When Sr3Rh2Ga9 intermetallic in Immm is calculated with r2SCAN, the ρλ along the worst axis is 45.4 ×10⁻¹⁶ Ω m².
When SrPdAu in C2/m is calculated with r2SCAN, the ρλ along the worst axis is 38.8 ×10⁻¹⁶ Ω m².
We ran r2SCAN on MgAg6Al2 in P42/mnm and found that its ρλ along the worst axis is 12.5 ×10⁻¹⁶ Ω m².
We ran r2SCAN on Sr5Rh2Zn5 in C2/m and found that its ρλ along the worst axis is 41.5 ×10⁻¹⁶ Ω m².